Simulation summary

According to RPBE ΔSCF on r²SCAN+rVV10 geometries, a surface Ti atom (bonded to 8 Si, and to C of the adsorbate; level with the adsorbate-free surface's top heavy atom) beside reacted SiMe3F (split into C3H9Si (on Si and Ti) and F (on Ti)) on clean (001) face of TiSi₂ in the C54 structure (θ = 0.64 nm⁻²) (remark: its lab check passed, but had no case like this; the thin slab distorts; the surface is metastable, as it has a lower form; other products may be lower) has a Ti 2p3/2 binding energy shift relative to the substrate peak of 0.51 eV.
According to r²SCAN ΔSCF on r²SCAN+rVV10 geometries, a Ti atom (in F3Ti; bonded to 3 F, and to N of the surface) of the adsorbed product of the step N-H* + TiF4 → N-TiF3* + HF on NH/TiN(111) (1 ML, bulk-continuation N sites) (θ = 1.08 nm⁻²) (remark: its lab check passed, but had no case like this; an idealized termination; the product may have lower forms; less sure for a transition metal in a compound) has a Ti 2p3/2 binding energy shift relative to the substrate peak of 1.64 eV, an initial-state term of ΔE_B(Ti 2p3/2) relative to the substrate line of 1.35 eV and a final-state component of the Ti 2p3/2 CLS (referenced to the substrate line) of 0.29 eV.